Computed values

Formula, Space group, System, Theory, Remark, Result, observed
Hf2Mn3Fe, "R-3m, No. 166", +1% uniaxial strain along [0001], HSE06, -, net magnetic moment μ 1.8 μB/atom, -
MgV2Br6, "C2/m, No. 12", -, HISS, not the ground state, computed energy band gap 5.2 eV, -
Sc2SbAsO6, R3m, +0.8% biaxial strain in the (10-10) plane, HSE06+BSE, -, binding energy of the first direct exciton 0.618 eV; lowest optically allowed excitonic transition energy 4.739 eV; n at 589 nm including e–h interaction 2.189, -
WRu3Al2, "P4/mmm, No. 123", -2% biaxial strain in the (100) plane, HISS, -, computed energy band gap 0.0 eV, -
Sc2Co2MnFeGe4, "C222, No. 21", -, MS2, not the ground state, density of electronic states g(E) within roughly 0.4 eV on either side of the Fermi level 0.560 states/eV per atom; electron spin polarization in an energy window around E_F 2.22 %; max. atomic spin moment m_s 2.766 μ_B, -
Nb6Mo4CoRu, "I4/mmm, No. 139", -, SCAN+rVV10, doubtful: it includes the strain energy of another functional's geometry, heat of formation -0.2 eV per atom, -
KBaBiI6, "P312, No. 149", -, r²SCAN+SOC, doubtful, hole conductivity effective mass (directional harmonic mean) 2.218 m0, -
LaPtIrP2, "I-4m2, No. 119", -, vdW-DF2, -, computed energy band gap 0.0 eV, -
LaYCuZn, "P4mm, No. 99", -, N12, -, θ_D from elastic constants 242.3 K, -
FeV2S6, C2/m, -, LDA, doubtful: it includes the strain energy of another functional's geometry, heat of formation -1.0 eV per atom, -
VWRhPt, "Pmmm, No. 47", -, LDA, -, density of electronic states g(E) within roughly 0.2 eV on either side of the Fermi level 0.563 states/eV per atom; average Fermi velocity 5.717 10⁵ m/s, -
Na4H2O2BrCl, Pm, -1% uniaxial strain along [010], HSE06, without LO-TO splitting, ω_max(Γ) 3824 1/cm, -
Na2HfSeO6, R-3, -, HISS+SOC, -, lowest zone-centre optic mode frequency (negative when imaginary) 71.56 1/cm, -
InGa2Te2Se, "Cm, No. 8", +1.5% biaxial strain in the (001) plane, rVV10, -, strain-induced change in total energy 2.473 meV per atom; average of the two in-plane principal stresses (tension taken as positive) 0.803 GPa, -
berndtite (SnS2), "P-3m1, No. 164", +1.2% shear strain between [0001] and [11-20], SCAN+rVV10, -, computed minimum direct energy gap 2.196 eV, "unstrained SnS2 (CdI2 type (C6), P-3m1): smallest direct gap 2.88 eV (direct transition, optical absorption)"
HfSnSe2Te2, "P-3m1, No. 164", -, HSE06+D3(BJ), -, volume per atom 26 Å³ per atom, -